- tetragonal Rh2TaTi (P4/mmm): r²SCAN reflectance (450 nm) 53 %, reflectance (550 nm) 55 %, reflectance (633 nm) 53 %, reflectance (650 nm) 52 %
- rhombohedral Ti2CAs (R3m): r²SCAN interband ε2 (3 eV) 16, interband ε2 (5 eV) 13
- tetragonal Zn2LaSi2 (P4/mmm): r²SCAN electrons per atom (filled shells, La 5d) 2.6, band centre from the Fermi level (filled shells, La 5d) -2.98 eV, electrons per atom (filled shells, La 4f) 0.2, band centre from the Fermi level (filled shells, La 4f) -1.70 eV, electrons per atom (filled shells, Zn 3d) 9.9, band centre from the Fermi level (filled shells, Zn 3d) -8.00 eV
- orthorhombic IrMgGe (Pnma): r²SCAN unscreened plasma energy of free electrons 4.22 eV, least unscreened plasma energy over polarisations 3.24 eV, lowest plasmon 19.44 eV, sunlight absorbed by an opaque piece 50 %, daylight through a 10 nm film 29 %, width of hyperbolic range 0.00 eV